Relaxed structures from a DFT study of Ga on Hf's site near the interface of amorphous HfO2 on amorphous InGaZn4O7

They can include metastable forms and reference structures, such as a clean host or a free molecule. Learned potentials proposed many of the starting structures, and made any amorphous part.

A periodic cell (Ga12Hf39In11O157Zn44, net moment 1 μB), relaxed in r2SCAN:
263
Lattice="11 0 0 0 11 0 0 0 26.5684" pbc="T T T"
O 4.497 8.634 0.359
O 3.007 6.546 0.647
O 0.006 7.172 0.566
O 9.623 9.521 0.845
In 1.472 2.53 0.855
Zn 0.117 10.784 1.014
Zn 7.383 6.947 1.128
O 6.609 8.716 1.123
O 6.146 5.467 1.333
Zn 5.862 1.78 1.38
O 1.339 4.507 1.466
Zn 2.806 8.334 1.528
O 1.852 9.959 1.466
In 7.801 10.464 1.468
O 5.194 10.946 1.538
O 10.871 1.568 2.011
Zn 4.416 6.02 1.992
Zn 3.329 0.056 2.12
O 7.826 1.437 2.089
Zn 10.163 7.949 2.168
O 2.627 1.839 2.479
Ga 9.284 2.322 2.716
O 5.431 3.131 2.664
O 8.889 4.094 2.679
Zn 6.914 4.297 2.713
Zn 5.415 9.147 2.693
O 8.443 7.23 2.77
O 4.165 7.743 2.967
Zn 1.464 5.156 3.228
O 3.453 5.359 3.629
O 7.056 9.993 3.57
Zn 0.967 1.814 3.707
O 0.108 6.481 3.668
In 3.721 3.186 3.752
O 10.253 9.155 3.896
O 4.016 10.513 3.983
In 9.04 5.685 4.122
Zn 5.787 0.272 4.394
O 1.687 3.497 4.438
Zn 8.202 8.696 4.442
O 9.909 1.844 4.479
O 7.086 4.861 4.631
O 2.163 8.336 4.606
Ga 3.573 6.975 4.676
Zn 10.119 10.921 4.702
Ga 0.38 7.937 4.776
O 1.28 0.288 5.081
O 4.994 2.033 5.072
Ga 2.742 10.01 5.159
Zn 6.341 3.345 5.477
O 8.273 7.193 5.651
O 5.035 7.351 5.745
Zn 1.031 4.67 5.91
O 10.034 4.942 5.868
Zn 9.548 3.044 6.08
Zn 6.525 6.128 6.1
O 8.896 10.369 6.105
O 2.388 6.076 6.248
O 6.013 10.822 6.38
Ga 1.18 1.338 6.635
O 0.081 7.915 6.584
O 7.759 2.401 6.722
Zn 4.674 1.264 6.803
Zn 5.36 8.965 6.755
Ga 7.692 0.484 6.939
O 0.446 2.979 6.915
O 5.339 4.482 6.879
O 3.304 9.501 6.881
In 9.452 6.568 7.327
O 2.842 1.13 7.411
Zn 10.201 9.555 7.381
Zn 3.711 5.289 7.496
Zn 1.981 7.657 7.554
O 0.093 0.295 7.701
O 7.614 5.527 7.962
In 6.579 3.645 8.416
O 6.348 8.337 8.356
O 5.232 2.007 8.515
Ga 2.663 10.457 8.47
Zn 0.632 3.874 8.71
O 10.686 5.564 8.725
O 7.705 0.263 8.751
O 3.481 6.898 8.837
O 9.4 8.379 8.756
O 1.45 9.09 8.827
O 2.596 4.147 8.878
Zn 3.311 2.359 9.211
Ga 0.234 0.92 9.44
Zn 4.633 8.351 9.463
Zn 5.745 0.541 9.642
In 6.735 6.457 9.612
O 4.194 10.247 9.594
O 2.037 0.773 9.836
O 10.666 2.592 9.808
In 7.711 9.339 9.808
O 5.337 4.893 10.017
In 10.955 8.936 10.325
Zn 8.269 1.356 10.428
O 7.366 3.122 10.401
O 10.103 10.871 10.383
In 3.279 5.514 10.45
Ga 10.287 5.91 10.462
O 8.434 6.117 10.873
O 6.051 7.994 10.864
O 4.073 2.101 11.035
O 0.552 7.097 11.07
O 6.909 10.982 11.099
Zn 5.57 3.361 11.363
O 8.947 8.859 11.504
In 3.322 10.983 11.531
Zn 8.415 4.265 11.638
O 10.416 4.545 11.717
Zn 10.766 2.623 11.772
O 1.581 9.784 11.916
O 2.28 4.596 12.072
O 3.714 6.894 12.084
Zn 2.068 7.95 12.191
Zn 9.414 10.626 12.247
O 9.078 1.597 12.293
Zn 2.736 2.67 12.39
Zn 8.312 7.377 12.554
Ga 5.167 7.947 12.59
O 4.709 9.74 12.581
Zn 6.372 10.789 12.948
O 1.017 1.814 12.962
Zn 0.539 5.457 13.077
O 5.134 4.019 13.161
O 3.708 0.94 13.449
O 6.558 7.017 13.415
O 8.178 4.101 13.557
Zn 3.467 5.121 13.617
Zn 1.056 10.855 13.688
O 6.539 1.627 13.775
O 1.397 7.111 13.793
Ga 8.277 2.272 13.877
O 9.578 6.638 13.862
O 10.22 9.964 13.87
Zn 6.481 5.079 13.977
Zn 10.746 8.113 14.344
O 7.165 9.588 14.265
O 2.941 3.206 14.383
O 10.931 4.258 14.632
Zn 4.082 10.261 14.599
Hf 4.799 2.241 14.669
O 4.524 8.192 14.706
O 2.197 9.713 14.878
Hf 1.129 2.68 14.983
O 9.349 1.525 15.174
Hf 9.284 5.247 15.35
Hf 8.75 10.324 15.348
O 3.111 5.75 15.444
Hf 2.588 7.711 15.44
Hf 6.514 7.834 15.525
O 0.998 0.835 15.584
O 7.27 5.877 15.608
O 4.762 0.684 16.002
O 5.093 3.754 16.039
O 8.496 8.325 16.05
O 8.215 3.735 16.227
O 0.651 7.973 16.17
O 7.527 0.481 16.484
O 10.231 10.012 16.634
O 1.837 3.298 16.804
Hf 1.303 10.275 16.865
O 5.399 6.581 17.016
O 5.889 9.112 16.985
Hf 3.393 4.619 17.125
O 9.835 6.026 17.119
Hf 8.737 2.04 17.237
O 2.909 8.776 17.201
Hf 6.618 4.702 17.38
Hf 10.075 8.031 17.459
Hf 5.863 0.077 17.634
O 1.949 0.691 18.078
O 10.265 3.526 18.081
Hf 4.487 7.925 18.199
O 10.197 1.048 18.288
O 7.255 2.859 18.334
O 2.99 6.232 18.304
Hf 0.919 2.307 18.525
O 4.902 4.278 18.506
O 7.701 5.762 18.726
O 0.266 9.402 18.686
O 8.662 8.656 18.819
O 7.56 0.315 18.941
O 4.742 9.89 18.934
O 5.098 1.507 19.178
O 2.334 3.818 19.211
Hf 9.569 5.098 19.199
O 0.305 6.856 19.341
Hf 9.405 10.569 19.546
O 5.678 7.481 19.849
Hf 4.204 3.253 20.103
Hf 1.87 5.694 20.075
Hf 7.225 1.96 20.307
Hf 7.704 7.76 20.346
O 8.653 3.623 20.388
Hf 1.085 8.782 20.393
O 0.646 2.019 20.534
O 2.394 10.331 20.515
Hf 4.338 10.998 20.494
O 2.8 7.594 20.576
O 9.001 1.091 20.847
O 10.951 4.685 20.765
O 8.983 6.411 20.962
O 5.912 3.385 21.139
O 10.956 10.394 21.087
O 3.337 1.684 21.178
O 3.596 5.017 21.192
O 8.621 9.403 21.178
O 6.187 0.433 21.334
Hf 10.012 2.735 21.583
Hf 4.716 7.458 21.666
Hf 1.588 0.709 21.842
O 4.574 9.51 21.926
O 10.992 8.029 22.104
O 6.696 8.202 22.224
O 1.417 6.002 22.312
Hf 10.252 5.908 22.471
O 5.87 5.97 22.574
O 7.888 2.544 22.689
Hf 9.831 9.898 22.81
Hf 6.25 10.218 22.945
O 10.841 1.171 22.962
O 1.75 3.341 23.011
Hf 6.569 4.104 22.975
O 1.767 9.748 23.016
O 10.296 3.952 23.216
Hf 2.976 4.769 23.154
O 3.588 7.246 23.338
O 8.29 5.529 23.504
Hf 1.562 7.756 23.502
O 8.16 10.845 23.499
O 4.642 3.619 23.673
O 2.349 1.067 23.8
O 8.858 8.279 23.802
O 5.679 0.904 23.98
Hf 7.12 7.154 24.064
Hf 0.55 2.501 24.492
O 0.007 6.735 24.52
Hf 7.734 1.5 24.628
O 5.76 8.912 24.628
O 10.854 9.646 24.702
Hf 4.068 1.954 24.838
Zn 9.136 4.141 24.911
O 2.52 5.76 24.894
O 7.186 3.569 24.973
Hf 1.9 10.474 24.996
O 9.522 2.063 25.128
O 5.639 6.128 25.234
O 2.296 8.485 25.301
Hf 4.018 7.267 25.454
O 2.381 2.961 25.609
Hf 9.868 8.124 25.642
O 3.768 0.043 25.698
O 10.974 4.135 25.757
O 8.172 7.086 25.931
O 0.839 0.888 26.061
O 7.038 0.187 26.162
Zn 5.895 4.411 26.231
Ga 5.391 10.163 26.223
O 5.081 2.645 26.395
Hf 1.125 5.671 26.393

A periodic cell (Ga12Hf39In11O157Zn44, net moment 1 μB), relaxed in r2SCAN:
263
Lattice="11 0 0 0 11 0 0 0 26.5684" pbc="T T T"
O 4.358 8.582 0.271
O 10.956 7.135 0.557
O 2.949 6.475 0.69
O 9.696 9.516 0.827
In 1.461 2.52 0.859
O 6.732 8.907 1.027
Zn 0.144 10.788 1.024
Zn 7.352 7.084 1.129
O 6.164 5.542 1.338
Zn 5.894 1.738 1.359
O 1.863 9.977 1.429
O 1.265 4.481 1.491
Zn 2.833 8.354 1.524
In 7.927 10.5 1.494
O 5.151 10.947 1.552
O 10.864 1.567 2.015
Zn 4.421 6.042 1.998
O 7.831 1.45 2.142
Zn 3.315 0.051 2.157
Zn 10.153 7.945 2.166
O 2.619 1.85 2.483
O 5.402 3.17 2.556
Zn 5.518 9.128 2.594
Ga 9.295 2.35 2.736
O 8.88 4.113 2.677
Zn 6.905 4.322 2.7
O 8.434 7.249 2.791
O 4.215 7.786 2.956
Zn 1.473 5.169 3.233
O 3.459 5.389 3.629
O 7.057 9.999 3.601
Zn 0.974 1.832 3.718
In 3.737 3.199 3.731
O 0.112 6.495 3.664
O 10.253 9.172 3.896
O 3.972 10.583 4.024
In 9.038 5.7 4.119
Zn 5.774 0.246 4.39
O 1.712 3.51 4.45
Zn 8.197 8.693 4.441
O 9.924 1.869 4.49
O 7.073 4.88 4.616
O 2.17 8.35 4.587
Ga 3.591 7.012 4.66
Zn 10.117 10.935 4.709
Ga 0.384 7.952 4.769
O 5.029 2.066 5.037
O 1.252 0.296 5.093
Ga 2.72 10.026 5.178
Zn 6.366 3.366 5.492
O 8.269 7.2 5.665
O 5.033 7.369 5.756
Zn 1.039 4.687 5.912
O 10.038 4.958 5.865
Zn 9.554 3.062 6.09
Zn 6.526 6.145 6.099
O 8.896 10.395 6.116
O 2.386 6.096 6.253
O 5.999 10.847 6.396
Ga 1.175 1.355 6.64
O 0.083 7.937 6.579
O 7.764 2.421 6.732
Zn 4.668 1.308 6.773
Zn 5.359 8.988 6.754
Ga 7.685 0.503 6.939
O 0.448 2.997 6.923
O 5.345 4.503 6.883
O 3.282 9.492 6.892
In 9.458 6.581 7.328
O 2.846 1.137 7.398
Zn 10.199 9.571 7.379
Zn 3.712 5.311 7.488
Zn 1.988 7.679 7.549
O 0.1 0.306 7.712
O 7.621 5.537 7.972
In 6.578 3.663 8.424
O 6.347 8.354 8.357
O 5.227 2.026 8.504
Ga 2.657 10.47 8.47
Zn 0.636 3.892 8.716
O 10.686 5.58 8.731
O 7.702 0.281 8.754
O 3.485 6.91 8.842
O 9.4 8.395 8.758
O 1.452 9.099 8.841
O 2.6 4.16 8.879
Zn 3.314 2.373 9.207
Ga 0.234 0.937 9.447
Zn 4.631 8.367 9.459
Zn 5.744 0.552 9.622
In 6.733 6.473 9.611
O 4.192 10.262 9.593
O 2.04 0.79 9.833
O 10.67 2.61 9.814
In 7.708 9.355 9.806
O 5.34 4.907 10.026
In 10.949 8.949 10.323
Zn 8.262 1.367 10.432
O 7.363 3.133 10.408
O 10.103 10.887 10.389
In 3.281 5.524 10.45
Ga 10.281 5.925 10.466
O 8.429 6.133 10.878
O 6.046 8.008 10.865
O 4.069 2.116 11.037
O 0.541 7.114 11.083
O 6.898 10.996 11.096
Zn 5.567 3.372 11.366
O 8.938 8.876 11.506
In 3.323 10.998 11.527
Zn 8.411 4.28 11.639
O 10.411 4.56 11.722
Zn 10.762 2.638 11.776
O 1.582 9.802 11.924
O 2.277 4.609 12.074
O 3.707 6.903 12.092
Zn 2.064 7.965 12.19
Zn 9.414 10.64 12.248
O 9.074 1.609 12.294
Zn 2.731 2.682 12.392
Zn 8.303 7.393 12.554
Ga 5.162 7.957 12.584
O 4.702 9.749 12.587
Zn 6.367 10.798 12.943
O 1.011 1.831 12.969
Zn 0.543 5.468 13.074
O 5.13 4.029 13.166
O 6.548 7.028 13.417
O 3.701 0.954 13.45
O 8.174 4.113 13.56
Zn 3.465 5.136 13.618
Zn 1.053 10.871 13.689
O 6.533 1.635 13.775
O 1.391 7.125 13.794
Ga 8.268 2.284 13.873
O 9.565 6.656 13.869
O 10.215 9.978 13.872
Zn 6.476 5.09 13.978
Zn 10.742 8.127 14.337
O 7.154 9.594 14.264
O 2.938 3.22 14.388
O 10.93 4.275 14.636
Zn 4.075 10.272 14.596
Hf 4.794 2.251 14.67
O 4.513 8.203 14.714
O 2.191 9.729 14.886
Hf 1.128 2.697 14.991
O 9.336 1.535 15.173
Hf 9.28 5.26 15.348
Hf 8.737 10.334 15.345
O 3.103 5.763 15.449
Hf 2.579 7.724 15.44
Hf 6.502 7.842 15.524
O 0.985 0.851 15.591
O 7.263 5.889 15.611
O 4.753 0.693 16.003
O 5.09 3.766 16.041
O 8.479 8.341 16.058
O 8.21 3.749 16.229
O 0.639 7.991 16.168
O 7.516 0.488 16.484
O 10.215 10.03 16.635
O 1.838 3.308 16.815
Hf 1.289 10.283 16.863
O 5.388 6.581 17.02
O 5.877 9.115 16.988
Hf 3.389 4.632 17.128
O 9.826 6.038 17.12
Hf 8.735 2.046 17.225
O 2.896 8.776 17.209
Hf 6.611 4.709 17.379
Hf 10.059 8.044 17.452
Hf 5.851 0.079 17.633
O 1.935 0.694 18.082
O 10.262 3.535 18.072
Hf 4.477 7.926 18.202
O 10.178 1.058 18.304
O 7.241 2.854 18.318
O 2.985 6.233 18.322
Hf 0.909 2.31 18.534
O 4.895 4.277 18.51
O 7.695 5.765 18.735
O 0.253 9.409 18.679
O 8.664 8.649 18.839
O 7.549 0.306 18.938
O 4.735 9.889 18.942
O 5.089 1.505 19.181
O 2.324 3.813 19.23
Hf 9.566 5.099 19.199
O 0.301 6.857 19.351
Hf 9.389 10.568 19.555
O 5.66 7.474 19.857
Hf 4.191 3.25 20.102
Hf 1.857 5.687 20.095
Hf 7.216 1.96 20.278
O 8.649 3.61 20.37
Hf 7.688 7.745 20.353
Hf 1.076 8.777 20.378
O 0.635 2.01 20.543
O 2.389 10.325 20.522
Hf 4.337 10.993 20.505
O 2.783 7.591 20.605
O 10.941 4.68 20.761
O 8.979 1.089 20.861
O 8.958 6.397 20.992
O 5.911 3.377 21.132
O 10.944 10.385 21.091
O 3.332 1.678 21.183
O 3.6 5.017 21.199
O 8.572 9.418 21.192
O 6.192 0.437 21.325
Hf 9.996 2.731 21.587
Hf 4.703 7.448 21.677
Hf 1.584 0.699 21.849
O 4.58 9.507 21.943
O 10.991 8.024 22.08
O 6.681 8.18 22.219
O 1.41 5.976 22.31
Hf 10.248 5.914 22.492
O 5.88 5.956 22.572
O 7.917 2.582 22.717
Hf 9.834 9.874 22.815
Hf 6.299 10.194 22.917
O 10.843 1.175 22.974
O 1.764 3.321 23.021
Hf 6.541 4.088 22.961
O 1.781 9.743 23.033
O 10.322 3.952 23.211
Hf 2.983 4.761 23.167
O 3.582 7.218 23.357
Hf 1.558 7.75 23.477
O 8.187 10.844 23.536
O 8.281 5.47 23.562
O 4.639 3.595 23.667
O 2.365 1.048 23.804
O 8.867 8.233 23.763
O 5.728 0.927 23.937
Hf 7.093 7.168 24.097
Hf 0.588 2.479 24.493
O 10.988 6.717 24.488
O 5.909 8.942 24.63
Hf 7.699 1.458 24.663
O 10.832 9.645 24.681
Hf 4.09 1.882 24.819
Zn 9.131 4.095 24.859
O 2.482 5.697 24.909
O 7.17 3.55 25.016
Hf 1.941 10.441 25.028
O 9.507 2.122 25.135
O 5.613 6.127 25.234
O 2.19 8.418 25.296
Hf 3.932 7.207 25.51
O 2.438 2.907 25.638
Hf 9.873 8.113 25.627
O -0.001 4.095 25.743
O 3.832 10.997 25.657
O 8.164 7.093 25.921
O 0.836 0.876 26.036
O 7.049 0.277 26.215
Zn 5.909 4.469 26.264
Ga 5.5 9.992 26.336
O 5.184 2.67 26.352
Hf 1.098 5.651 26.42

A periodic cell (Ga12Hf39In11O157Zn44, charge +1), relaxed in r2SCAN:
263
Lattice="11 0 0 0 11 0 0 0 26.5684" pbc="T T T"
O 4.929 8.63 0.428
O 3.061 6.656 0.621
O 0.033 7.206 0.584
In 1.45 2.554 0.859
O 9.546 9.523 0.882
Zn 0.048 10.805 0.999
Zn 7.37 6.841 1.113
O 6.192 8.482 1.204
O 6.086 5.408 1.324
Zn 5.87 1.809 1.414
O 1.419 4.548 1.442
O 1.856 9.98 1.367
In 7.658 10.4 1.515
O 5.282 10.955 1.495
Zn 2.697 8.325 1.589
Zn 3.384 0.065 1.998
O 10.848 1.584 2.006
Zn 4.38 6.005 2.004
O 7.798 1.392 2.13
Zn 10.11 7.957 2.181
O 2.624 1.813 2.455
Ga 9.25 2.307 2.729
O 5.418 3.11 2.716
O 8.86 4.083 2.687
Zn 6.89 4.29 2.729
O 8.394 7.213 2.714
O 4.035 7.722 2.965
Zn 5.327 9.086 2.993
Zn 1.421 5.16 3.224
O 3.425 5.342 3.638
O 7.004 9.942 3.58
Zn 0.955 1.799 3.684
O 0.078 6.497 3.657
In 3.677 3.18 3.751
O 10.222 9.162 3.912
O 4.021 10.493 3.933
In 8.993 5.714 4.112
Zn 5.769 0.35 4.37
O 1.639 3.496 4.408
O 9.895 1.839 4.486
O 7.053 4.877 4.633
O 2.128 8.354 4.627
Zn 8.216 8.815 4.621
Ga 3.504 6.945 4.711
Zn 10.144 10.933 4.718
Ga 0.35 7.941 4.782
O 1.286 0.303 5.074
O 4.941 2.046 5.093
Ga 2.741 10.025 5.142
Zn 6.301 3.36 5.48
O 8.247 7.203 5.656
O 5.026 7.394 5.67
O 10.005 4.956 5.848
Zn 0.998 4.673 5.893
Zn 9.525 3.059 6.069
Zn 6.488 6.147 6.095
O 8.868 10.34 6.083
O 2.373 6.075 6.238
O 6.013 10.833 6.336
Ga 1.166 1.36 6.629
O 0.056 7.903 6.588
O 7.739 2.404 6.702
Zn 4.659 1.243 6.816
Zn 5.34 8.977 6.75
Ga 7.68 0.491 6.928
O 0.432 3.002 6.906
O 5.319 4.51 6.879
O 3.326 9.553 6.862
In 9.427 6.564 7.331
O 2.82 1.153 7.415
Zn 10.213 9.558 7.401
Zn 3.681 5.276 7.514
Zn 1.927 7.634 7.582
O 0.036 0.334 7.67
O 7.601 5.526 7.962
O 6.328 8.337 8.336
In 6.562 3.653 8.413
O 5.221 2.011 8.511
Ga 2.657 10.469 8.461
O 7.692 0.265 8.736
Zn 0.616 3.88 8.708
O 10.69 5.58 8.715
O 3.443 6.91 8.83
O 9.384 8.382 8.753
O 1.405 9.126 8.781
O 2.582 4.154 8.882
Zn 3.294 2.364 9.212
Ga 0.217 0.928 9.422
Zn 4.623 8.352 9.451
Zn 5.734 0.553 9.65
In 6.733 6.459 9.614
O 4.181 10.25 9.588
O 2.018 0.775 9.828
O 10.655 2.599 9.805
In 7.702 9.345 9.8
O 5.323 4.902 10.01
In 10.947 8.948 10.331
Zn 8.269 1.365 10.416
O 7.359 3.129 10.395
O 10.086 10.878 10.365
In 3.267 5.522 10.455
Ga 10.291 5.918 10.457
O 6.05 8.006 10.849
O 8.437 6.121 10.867
O 4.069 2.101 11.027
O 0.567 7.106 11.046
O 6.909 10.99 11.091
Zn 5.566 3.368 11.358
O 8.946 8.867 11.499
In 3.315 10.989 11.528
Zn 8.422 4.267 11.63
O 10.424 4.552 11.71
Zn 10.776 2.628 11.768
O 1.574 9.789 11.906
O 2.286 4.599 12.082
O 3.716 6.905 12.074
Zn 2.071 7.957 12.182
Zn 9.409 10.636 12.239
O 9.083 1.606 12.281
Zn 2.746 2.672 12.399
Zn 8.317 7.381 12.547
Ga 5.17 7.956 12.58
O 4.71 9.748 12.575
Zn 6.374 10.796 12.941
O 1.022 1.824 12.969
Zn 0.548 5.455 13.074
O 5.142 4.023 13.159
O 3.716 0.951 13.445
O 6.561 7.025 13.404
O 8.19 4.109 13.555
Zn 3.478 5.124 13.621
Zn 1.054 10.87 13.691
O 6.55 1.63 13.772
O 1.401 7.116 13.783
Ga 8.285 2.28 13.864
O 9.585 6.648 13.855
O 10.223 9.977 13.862
Zn 6.491 5.084 13.971
Zn 10.752 8.126 14.327
O 7.167 9.598 14.264
O 2.955 3.213 14.395
O 10.943 4.268 14.637
Zn 4.088 10.269 14.593
Hf 4.813 2.244 14.669
O 4.529 8.199 14.701
O 2.201 9.728 14.874
Hf 1.143 2.692 14.99
O 9.35 1.534 15.167
Hf 9.297 5.261 15.344
Hf 8.754 10.337 15.342
O 3.122 5.759 15.447
Hf 2.592 7.719 15.423
Hf 6.52 7.84 15.511
O 1 0.85 15.598
O 7.281 5.886 15.602
O 4.775 0.687 15.999
O 5.116 3.76 16.041
O 8.502 8.333 16.041
O 8.234 3.754 16.236
O 0.655 7.984 16.157
O 7.546 0.486 16.502
O 10.235 10.024 16.628
O 1.854 3.304 16.817
Hf 1.308 10.276 16.861
O 5.413 6.575 17.015
O 5.897 9.111 16.979
Hf 3.414 4.621 17.119
O 9.846 6.032 17.123
Hf 8.761 2.054 17.224
O 2.914 8.766 17.194
Hf 6.634 4.712 17.381
Hf 10.073 8.041 17.435
Hf 5.873 0.074 17.631
O 1.962 0.68 18.087
O 10.283 3.528 18.095
Hf 4.498 7.927 18.185
O 10.202 1.05 18.295
O 7.278 2.854 18.336
O 3.007 6.223 18.317
Hf 0.939 2.301 18.528
O 4.921 4.275 18.51
O 7.72 5.773 18.745
O 0.272 9.394 18.677
O 8.677 8.648 18.819
O 4.745 9.887 18.926
O 7.551 0.285 18.967
O 5.108 1.504 19.18
O 2.352 3.804 19.232
Hf 9.588 5.096 19.206
O 0.33 6.848 19.37
Hf 9.41 10.565 19.543
O 5.694 7.476 19.838
Hf 4.224 3.242 20.101
Hf 1.898 5.687 20.074
Hf 7.24 1.955 20.295
Hf 7.722 7.734 20.327
O 8.661 3.623 20.409
Hf 1.089 8.762 20.382
O 0.662 2.007 20.541
O 2.403 10.312 20.53
Hf 4.341 10.989 20.489
O 2.81 7.585 20.59
O 9.011 1.087 20.846
O 10.969 4.677 20.78
O 9.006 6.402 20.979
O 5.93 3.37 21.147
O 10.964 10.377 21.084
O 3.346 1.673 21.186
O 3.633 5.029 21.197
O 8.628 9.389 21.184
O 6.176 0.457 21.36
Hf 10.031 2.722 21.581
Hf 4.732 7.426 21.643
Hf 1.6 0.694 21.846
O 4.601 9.481 21.892
O 0.019 8.013 22.118
O 6.718 8.175 22.222
O 1.444 5.994 22.337
Hf 10.289 5.896 22.467
O 5.902 5.945 22.566
O 7.9 2.509 22.714
Hf 9.857 9.868 22.804
Hf 6.284 10.186 22.899
O 10.861 1.17 22.968
O 1.798 3.344 23.032
Hf 6.596 4.083 22.976
O 1.74 9.749 23.043
O 10.324 3.936 23.224
Hf 3.02 4.778 23.156
O 3.622 7.224 23.337
O 8.321 5.509 23.531
Hf 1.6 7.754 23.513
O 8.187 10.823 23.485
O 4.675 3.592 23.679
O 2.358 1.05 23.819
O 8.895 8.248 23.802
Hf 7.155 7.128 24.037
O 5.67 0.786 24.075
Hf 0.573 2.507 24.489
Hf 7.778 1.476 24.616
O 0.06 6.752 24.561
O 5.697 8.897 24.587
Hf 4.054 1.964 24.838
O 10.856 9.652 24.756
Zn 9.158 4.121 24.919
O 2.592 5.761 24.916
O 7.201 3.539 24.978
Hf 1.873 10.477 25.029
O 9.542 2.064 25.138
O 5.672 6.106 25.215
O 2.407 8.516 25.3
Hf 4.093 7.284 25.428
O 2.401 2.954 25.622
Hf 9.868 8.136 25.672
O 3.729 0.054 25.775
O 0.004 4.15 25.768
O 8.131 7.161 25.953
Ga 5.418 10.304 26.046
O 7.14 0.07 26.14
O 0.823 0.913 26.071
Zn 5.896 4.374 26.214
O 5.1 2.605 26.395
Hf 1.152 5.705 26.373
